Simulation summary

gaseous (SiF3)2O, name: hexafluorodisiloxane / binary-encounter-Bethe (BEB) theory on Hartree-Fock orbitals with an ωB97M-V threshold (remark: not checked against measurements) / electron energy at the peak of the ionization cross section 122 eV
gaseous N2F4, name: tetrafluorohydrazine / binary-encounter-Bethe (BEB) theory on Hartree-Fock orbitals with an ωB97M-V threshold (remark: not checked against measurements) / electron energy at the peak of the ionization cross section 124 eV
gaseous tBuCl, name: tert-butyl chloride / binary-encounter-Bethe (BEB) theory on Hartree-Fock orbitals with an ωB97M-V threshold (remark: not checked against measurements) / electron energy at the peak of the ionization cross section 74 eV
gaseous MeCH=NH, name: ethanimine / binary-encounter-Bethe (BEB) theory on Hartree-Fock orbitals with an ωB97M-V threshold (remark: not checked against measurements) / electron energy at the peak of the ionization cross section 78 eV